Computed values

When orthorhombic TlBi3O4I2 (Amm2) is calculated with r2SCAN meta-GGA, the ρ_calc is 8.18 g cm⁻³, the E_hull (compound itself excluded from the hull) is 34 meV atom⁻¹ and the cohesive energy (E_coh) is 3.39 eV per atom.
We ran r2SCAN meta-GGA on hexagonal MoFeP2 (P63/mmc) and found that its ρ_calc is 6.62 g cm⁻³, its E_hull (compound itself excluded from the hull) is 43 meV atom⁻¹, its cohesive energy (E_coh) is 4.80 eV per atom and its Fermi-level density of states is 0.32 per eV per atom.
When trigonal Eu2H3Cl (P-3m1) is calculated with r2SCAN meta-GGA, the ρ_calc is 6.02 g cm⁻³, the E_hull (compound itself excluded from the hull) is 10 meV atom⁻¹ and the cohesive energy (E_coh) is 3.33 eV per atom.
We ran r2SCAN meta-GGA on monoclinic Be7SiN6 (Cm) and found that its ρ_calc is 2.87 g cm⁻³, its E_hull (compound itself excluded from the hull) is 36 meV atom⁻¹ and its cohesive energy (E_coh) is 5.52 eV per atom.
When hexagonal Nb4SnSiC2 (P-6m2) is calculated with r2SCAN meta-GGA, the ρ_calc is 7.55 g cm⁻³ and the Fermi-level density of states is 0.51 per eV per atom.
When trigonal WO3 (P31m) is calculated with r2SCAN meta-GGA, the ρ_calc is 6.36 g cm⁻³, the E_hull (compound itself excluded from the hull) is 13 meV atom⁻¹ and the cohesive energy (E_coh) is 6.42 eV per atom. As measured, WO3 (P21/c) has a cohesive energy of 2439.8 kJ/mol, or 6.3217 eV per atom (atomisation enthalpy at 298 K). As measured, WO3 (monoclinic, P21/c) has a density of 7.2 g/cm³.
When tetragonal LiPbBiF8 (I-4) is calculated with r2SCAN meta-GGA, the ρ_calc is 6.48 g cm⁻³, the E_hull (compound itself excluded from the hull) is 32 meV atom⁻¹ and the cohesive energy (E_coh) is 3.72 eV per atom.
We ran r2SCAN meta-GGA on monoclinic Cs2AuSn2 (C2/c) and found that its ρ_calc is 5.94 g cm⁻³, its E_hull (compound itself excluded from the hull) is 52 meV atom⁻¹, its cohesive energy (E_coh) is 2.63 eV per atom and its Fermi-level density of states is 0.29 per eV per atom.
When CaCd2P2 (P-3m1) is calculated with r2SCAN+rVV10, the ρ_calc is 4.91 g cm⁻³, the E_hull (compound itself excluded from the hull) is -111 meV atom⁻¹ and the cohesive energy (E_coh) is 3.11 eV per atom. Experimentally, it has a density of 4.87 g/cm³ (CaAl2Si2 type, X-ray density, X-ray diffraction).
When β-Y2Si2O7 (C2/m) is calculated with r2SCAN meta-GGA, the ρ_calc is 4.01 g cm⁻³, the E_hull (compound itself excluded from the hull) is -23 meV atom⁻¹ and the cohesive energy (E_coh) is 6.91 eV per atom. Experimentally, it has a density of 4.05 g/cm³ (keiviite, monoclinic, thortveitite group).
When orthorhombic Cu4HgTe4 (Immm) is calculated with r2SCAN+rVV10, the ρ_calc is 7.56 g cm⁻³, the E_hull (compound itself excluded from the hull) is 48 meV atom⁻¹, the cohesive energy (E_coh) is 3.07 eV per atom and the Fermi-level density of states is 0.32 per eV per atom.
We ran r2SCAN meta-GGA on orthorhombic KAlF4 (Ima2) and found that its ρ_calc is 2.87 g cm⁻³, its E_hull (compound itself excluded from the hull) is 18 meV atom⁻¹ and its cohesive energy (E_coh) is 4.96 eV per atom.
We ran r2SCAN+rVV10 on triclinic Hg2P2Se6 (P-1) and found that its ρ_calc is 5.82 g cm⁻³, its E_hull (compound itself excluded from the hull) is 11 meV atom⁻¹ and its cohesive energy (E_coh) is 2.64 eV per atom. In the lab, Hg2P2Se6 (monoclinic, C2/c) shows a density of 6.05 g/cm³ (directly measured, not X-ray).
We ran r2SCAN meta-GGA on tetragonal La2ThS4 (I-42d) and found that its ρ_calc is 6.49 g cm⁻³, its E_hull (compound itself excluded from the hull) is 94 meV atom⁻¹, its cohesive energy (E_coh) is 5.97 eV per atom and its Fermi-level density of states is 0.91 per eV per atom.
We ran r2SCAN+rVV10 on InTeCl (C2/m) and found that its ρ_calc is 5.10 g cm⁻³, its E_hull (compound itself excluded from the hull) is 16 meV atom⁻¹ and its cohesive energy (E_coh) is 3.02 eV per atom.
When trigonal HfZrSbI2 (P3m1) is calculated with r2SCAN+rVV10, the ρ_calc is 7.04 g cm⁻³, the cohesive energy (E_coh) is 4.39 eV per atom and the Fermi-level density of states is 0.33 per eV per atom.
When LuOCl (R-3m) is calculated with r2SCAN+D4, the ρ_calc is 6.83 g cm⁻³ and the E_hull (compound itself excluded from the hull) is -98 meV atom⁻¹.
We ran r2SCAN meta-GGA on Li3Pb4 (P4/mmm) and found that its ρ_calc is 8.43 g cm⁻³, its cohesive energy (E_coh) is 2.52 eV per atom and its Fermi-level density of states is 0.44 per eV per atom.
When MoSi2-type HfPd2 is calculated with r2SCAN meta-GGA, the ρ_calc is 12.85 g cm⁻³, the E_hull (compound itself excluded from the hull) is 3 meV atom⁻¹ and the Fermi-level density of states is 0.58 per eV per atom.
When Sc3Nb2Sn3B (P63/mcm) is calculated with r2SCAN meta-GGA, the ρ_calc is 6.56 g cm⁻³, the cohesive energy (E_coh) is 5.07 eV per atom and the Fermi-level density of states is 0.643 per eV per atom.
When monoclinic LiNi2O4 (P2/m) is calculated with r2SCAN meta-GGA, the ρ_calc is 4.74 g cm⁻³, the E_hull (compound itself excluded from the hull) is 45 meV atom⁻¹ and the cohesive energy (E_coh) is 4.48 eV per atom.
We ran rev-vdW-DF2 on orthorhombic LiI·H2O (Pmma) and found that its ρ_calc is 3.19 g cm⁻³ and its E_hull (compound itself excluded from the hull) is 47 meV atom⁻¹. In the lab, LiI(H2O) (phase not stated) shows a density of 3.13 g/cm³.
When tetragonal Li3Zn4TaSe8 (P-4) is calculated with r2SCAN meta-GGA, the ρ_calc is 4.78 g cm⁻³, the E_hull (compound itself excluded from the hull) is 52 meV atom⁻¹ and the cohesive energy (E_coh) is 3.39 eV per atom.
We ran r2SCAN+rVV10 on rhombohedral Mn2SbI (R-3m) and found that its ρ_calc is 5.77 g cm⁻³, its E_hull (compound itself excluded from the hull) is 204 meV atom⁻¹ and its cohesive energy (E_coh) is 3.02 eV per atom.